Computed values

r2SCAN+rVV10 predicts that the reaction B(C2H5)3(g) → B(C2H5)2* + C2H5* (dissociative adsorption; B(C2H5)2 goes to the N atom and C2H5 to the Ga atom) at two bonded surface atoms (bare Ga and bare N) on GaN(11-20) (clean surface) (1.14 nm² cell) (remark: charges from the smooth valence density) has a Bader atomic charge on the reacting N centre at the saddle point of -1.79 e, a Bader atomic charge on the reacting Ga centre at the saddle point of 1.59 e, a Bader atomic charge on the reacting B centre at the saddle point of 1.94 e and a Bader atomic charge on the reacting C centre at the saddle point of -0.48 e. r2SCAN+rVV10 predicts that the reaction NH2* → NH* + H* (ligand's decomposition on a metal; following NH3 → NH2* + H) on bare Rh(111) (0.99 nm² cell) (remark: r2SCAN+rVV10's magnetism here may be an artefact) has a Bader net atomic charge on the reacting N atom, transition state of -0.95 e and a Bader net atomic charge on the reacting H atom, transition state of 0.13 e.